Simulation summary

According to TASK on r2SCAN geometries, InAlP2 in the P-4m2 structure with 12.5% Be occupancy of the Al sublattice (1.4×10²¹ cm⁻³) (ordered-alloy model without spin-orbit coupling, periodic arrangement of neutral dopant atoms, undoped bulk r2SCAN cell dimensions) (remark: not checked against measurements) has a number of free holes contributed by each dopant atom of 1.

At the TASK on r2SCAN geometries level, GaP (F-43m) with Mg replacing 3.12% of the Ga atoms (7.7×10²⁰ cm⁻³) (periodic dopants in charge state q = 0, undoped lattice parameters from r2SCAN, w/o SOC) (remark: not checked against measurements) shows a number of free holes contributed by each dopant atom of 1.

According to HSE06 on r2SCAN geometries, GaP (F-43m) with Zn replacing 3.12% of the Ga atoms (7.7×10²⁰ cm⁻³) (periodic dopants in charge state q = 0, undoped lattice parameters from r2SCAN, w/o SOC) (remark: not checked against measurements) has a number of free holes contributed by each dopant atom of 1 and a calculated undoped host band gap of 2.262 eV.

According to r2SCAN, InAlP2 (P-4m2) with C on 3.12% of the P sites (6.8×10²⁰ cm⁻³) (ordered alloy, periodic array of neutral dopants, at the undoped r2SCAN lattice, no spin-orbit coupling) (remark: not checked against measurements) has a number of free holes contributed by each dopant atom of 1.